Compound, Symmetry, Case, Functional, Remark, Result
rhombohedral Au2InSb, R-3m, "ε_[1-100] = +0.8%, uniaxial", LDA, doubtful: it relaxed to a cell whose proportions differ from the given one's by over 8%, DOS near EF (about ±0.2 eV) 0.395 states/eV per atom; ⟨vF⟩ 11.32 10⁵ m/s; total energy per atom referenced to zero strain 0.146 meV atom⁻¹; uniaxial stress σ (positive in tension) 0.194 GPa
tetragonal Cu4Au5, I4/mmm, -, r²SCAN+rVV10+SOC, -, DOS near EF (about ±0.2 eV) 0.266 states/eV per atom
AsP, P-3m1, -, TM, -, DOS near EF (about ±0.2 eV) 0.131 states/eV per atom
monoclinic Al3NiCo2, C2/m, ε_biax = -4.5% in the (001) plane, r²SCAN+rVV10, -, DOS near EF (about ±0.2 eV) 0.408 states/eV per atom; total energy per atom referenced to zero strain 46.41 meV atom⁻¹; mean biaxial stress (tension positive) -14.68 GPa
tetragonal CdAu, P4/mmm, -, r²SCAN, -, "DOS near EF (about ±0.2 eV) 0.245 states/eV per atom; ⟨vF⟩ 15.68 10⁵ m/s; unscreened plasma energy averaged over polarisation directions 9.144 eV; ħω_p,ab 9.143 eV; ħω_p,c 9.144 eV; direction-averaged ρλ 9.272 10⁻¹⁶ Ω m²"
tetragonal ordered W0.625Mo0.375, P4/mmm, -, HSEsol+SOC, -, DOS near EF (about ±0.2 eV) 0.353 states/eV per atom
Hf3TaC4, Pmmm, -, r²SCAN, -, DOS near EF (about ±0.2 eV) 0.184 states/eV per atom; shear modulus (VRH average) 215.9 GPa; Hill Young's modulus EH 513.9 GPa; VRH Poisson's ratio 0.190; longitudinal acoustic velocity (polycrystalline average) 6.546 km s⁻¹; vt (polycrystal) 4.050 km s⁻¹
Mg2RuGa, P63/mmc, -, vdW-DF-cx, -, DOS near EF (about ±0.2 eV) 0.502 states/eV per atom
rhombohedral ordered Sn0.4Si0.6, R3m, at the lattice parameters of Ge2Si3, PBEsol, -, DOS near EF (about ±0.2 eV) 0.107 states/eV per atom
tetragonal CoHf2, I4/mcm, -, LDA, -, DOS near EF (about ±0.2 eV) 1.034 states/eV per atom
tetragonal Al5Ni4Co, P4/mmm, -, rSCAN, -, DOS near EF (about ±0.2 eV) 0.429 states/eV per atom
Nb2Ru, I4/mcm, -, HSE06, -, DOS near EF (about ±0.2 eV) 0.692 states/eV per atom
tetragonal ZnNiY2, P4/mmm, at the lattice parameters of Y2AuZn, PBEsol, -, DOS near EF (about ±0.2 eV) 0.654 states/eV per atom; ⟨vF⟩ 4.553 10⁵ m/s
TiV3, P4/nmm, -, HSE06, -, DOS near EF (about ±0.2 eV) 1.240 states/eV per atom
monoclinic MoTiSi2, C2/m, at the lattice parameters of TiNbSi2, optB86b-vdW, -, DOS near EF (about ±0.2 eV) 0.707 states/eV per atom; ⟨vF⟩ 4.396 10⁵ m/s
tetragonal AuNbTi, P4/nmm, -, LDA, -, DOS near EF (about ±0.2 eV) 0.907 states/eV per atom
tetragonal HfSc2N3, I4/mmm, -, MN15-L, -, DOS near EF (about ±0.2 eV) 0.160 states/eV per atom
Ga3AsSb2, P3m1, -, PBEsol, -, DOS near EF (about ±0.2 eV) 0.040 states/eV per atom; shear modulus (VRH average) 32.95 GPa; Hill Young's modulus EH 82.69 GPa; C11 104.2 GPa; C12 34.53 GPa; C13 28.46 GPa
rhombohedral Sn2AuSb, R-3m, ε_biax = +2% in the (0001) plane, r²SCAN, -, DOS near EF (about ±0.2 eV) 0.423 states/eV per atom; ⟨vF⟩ 9.800 10⁵ m/s; total energy per atom referenced to zero strain 2.865 meV atom⁻¹; mean biaxial stress (tension positive) 1.174 GPa
trigonal IrTlTe2, P-3m1, -, HISS, -, DOS near EF (about ±0.2 eV) 0.120 states/eV per atom; shear modulus (VRH average) 29.09 GPa; Hill Young's modulus EH 74.98 GPa; C11 123.8 GPa; C12 48.38 GPa; C13 34.01 GPa
orthorhombic Pt4LaCa, Immm, -, HISS, -, DOS near EF (about ±0.2 eV) 0.665 states/eV per atom
tetragonal TiHf2CN2, I4/mmm, -, r²SCAN-L, -, DOS near EF (about ±0.2 eV) 0.273 states/eV per atom
CaPdGa2Ge, I4mm, -, HSE06, -, DOS near EF (about ±0.2 eV) 0.190 states/eV per atom; shear modulus (VRH average) 38.14 GPa; Hill Young's modulus EH 98.82 GPa; C11 119.2 GPa; C12 54.24 GPa; C13 56.25 GPa
orthorhombic AgCdAu6, Cmmm, -, r²SCAN, -, DOS near EF (about ±0.2 eV) 0.268 states/eV per atom